First-principles data

compound & symmetry & system & method & a-axis lattice constant [Å] & lattice constant c [Å] & calculated density [g/cm³] & average nearest-neighbor distance [Å] & experimental value \\
\hline
YScO$_3$ & P3m1 & pressure: 10 GPa & GGA-PBEsol & 3.472 & 5.469 & 5.290 & 2.124 & YScO3 (perovskite, Pnma) at ambient pressure: density = 4.931 g/cm³ (from unit-cell volume) \\